Simulation summary

1. GaB3N3As (Cm): PBE+D3(BJ) mean distance from the As site to its 3 nearest neighbours 1.907 Å
2. As₂Sb₂Se₃Te₃ (Cm, no. 8): PBE+D3(BJ) mean distance from the As site to its 3 nearest neighbours 2.631 Å
3. Ca₂H₃AsO₆ (P6̄2m, no. 189): r2SCAN (remark: doubtful: two programs disagree under PBEsol) mean distance from the As site to its 3 nearest neighbours 1.626 Å